HSE06 on r2SCAN geometries run on a-InGaZnO4 cooled at a rate of 270 × 10¹² K/s, In atom (bonded to 6 O at 2.07 to 2.35 Å), melt-quench model no. 6, without defects (remark: such values missed their lab check, which had only other elements; a learned potential made the glass) finished: quadrupole coupling C_Q of ¹¹⁵In = 287 MHz
r2SCAN run on amorphous 10:1:1 indium-gallium-zinc oxide, In atom (bonded to 5 O at 2.04 to 2.23 Å), melt-quench model no. 4, without defects (remark: such values missed their lab check, which had only other elements; a learned potential made the glass) finished: quadrupole coupling C_Q of ¹¹⁵In = 297 MHz, field-gradient asymmetry η = 0.14
HSE06 on r2SCAN geometries run on amorphous In2O3, In atom (bonded to 4 O and 1 H; to 5 O without the defect; 1.60 Å from the defect) at an O vacancy holding one H (charge +1; as H on metal; the missing O was bonded to 3 In; nearest metals In at 1.6 Å, In at 2.2 Å, In at 2.4 Å, In at 3.1 Å and In at 3.8 Å) (remark: such values missed their lab check, which had only other elements; a learned potential made the glass; includes a lasting rearrangement of the glass) finished: quadrupole coupling C_Q of ¹¹⁵In = 232 MHz
r2SCAN run on amorphous In-Ga-Zn oxide (In:Ga:Zn = 2:1:1), In atom (with a share of the trapped electrons; neighbours O at 2.10, 2.11, 2.13 and 2.54 Å; nearest metal In at 2.98 Å; 1.7 Å from the defect) at an O vacancy (charge 0; the missing O was bonded to 4 In; nearest metals In at 1.7 Å, In at 1.9 Å, In at 2.4 Å, In at 2.7 Å and In at 3.6 Å) (remark: such values missed their lab check, which had only other elements; a learned potential made the glass) finished: quadrupole coupling C_Q of ¹¹⁵In = -167 MHz, field-gradient asymmetry η = 0.76
r2SCAN run on amorphous 1:3:2 indium-gallium-zinc oxide, In atom (bonded to 5 O; 3.85 Å from the defect) at interstitial H (charge +1; as a hydroxyl; nearest metals Ga at 2.5 Å, Ga at 2.6 Å, In at 2.9 Å, In at 3.3 Å and Zn at 3.5 Å) (remark: such values missed their lab check, which had only other elements; a learned potential made the glass; the sign means little, as η is near 1) finished: quadrupole coupling C_Q of ¹¹⁵In = 230 MHz, field-gradient asymmetry η = 0.96
LAK on r2SCAN geometries run on amorphous 2:1:2 indium-gallium-zinc oxide, In atom (with a share of the trapped electrons; neighbours O at 2.18, 2.21, 2.21, 2.34 and 2.36 Å; nearest metal In at 2.90 Å; 2.64 Å from the defect) at interstitial H (charge -1; as a hydroxyl; nearest metals In at 2.6 Å, In at 2.6 Å, Zn at 2.7 Å, Zn at 2.8 Å and Zn at 3.0 Å) (remark: such values missed their lab check, which had only other elements; a learned potential made the glass; it may ionize in a larger cell; metals trap two of the electrons, and in HSE06 such forms are almost never as stable as charge +1; includes a lasting rearrangement of the glass; the sign means little, as η is near 1) finished: quadrupole coupling C_Q of ¹¹⁵In = -155 MHz, field-gradient asymmetry η = 0.92
HSE06 on r2SCAN geometries run on amorphous 1:1:2 indium-gallium-zinc oxide, In atom (bonded to 5 O; 3.06 Å from the defect) at interstitial H (charge +1; as a hydroxyl; nearest metals Ga at 2.3 Å, Zn at 2.4 Å, Zn at 2.5 Å, Zn at 2.6 Å and In at 3.1 Å) (remark: such values missed their lab check, which had only other elements; a learned potential made the glass) finished: quadrupole coupling C_Q of ¹¹⁵In = -216 MHz
r2SCAN with semicore states run on In-Ga-O in the amorphous phase (In:Ga at. ratio 1:1), In atom (bonded to 6 O at 2.09 to 2.39 Å), melt-quench model no. 3, without defects (remark: such values missed their lab check, which had only other elements; a learned potential made the glass) finished: quadrupole coupling C_Q of ¹¹⁵In = -162 MHz
r2SCAN with semicore states run on In-Zn-O in the amorphous phase (In:Zn at. ratio 1:5), In atom (bonded to 5 O at 2.04 to 2.20 Å), melt-quench model no. 2, without defects (remark: such values missed their lab check, which had only other elements; a learned potential made the glass) finished: quadrupole coupling C_Q of ¹¹⁵In = -111 MHz
r2SCAN run on amorphous 3:1:2 indium-gallium-zinc oxide, In atom (bonded to 5 O at 2.05 to 2.34 Å), melt-quench model no. 7, without defects (remark: such values missed their lab check, which had only other elements; a learned potential made the glass; the sign means little, as η is near 1) finished: quadrupole coupling C_Q of ¹¹⁵In = -158 MHz, field-gradient asymmetry η = 0.97
r2SCAN run on amorphous 5:1:3 indium-gallium-zinc oxide, In atom (bonded to 6 O; to 5 O without the defect; 2.63 Å from the defect) at interstitial H (charge -1; as a hydroxyl; nearest metals Zn at 2.4 Å, In at 2.6 Å, In at 2.7 Å, In at 2.7 Å and In at 2.8 Å) (remark: such values missed their lab check, which had only other elements; a learned potential made the glass; it may ionize in a larger cell; metals trap two of the electrons, and in HSE06 such forms are almost never as stable as charge +1) finished: quadrupole coupling C_Q of ¹¹⁵In = 122 MHz, field-gradient asymmetry η = 0.84
LAK on r2SCAN geometries run on In-Ga-O in the amorphous phase (In:Ga at. ratio 1:5), In atom (bonded to 5 O; 3.53 Å from the defect) at an O vacancy (charge +2; the missing O was bonded to 4 Ga; nearest metals Ga at 2.2 Å, Ga at 2.2 Å, Ga at 2.5 Å, Ga at 2.7 Å and Ga at 3.5 Å) (remark: such values missed their lab check, which had only other elements; a learned potential made the glass) finished: quadrupole coupling C_Q of ¹¹⁵In = 279 MHz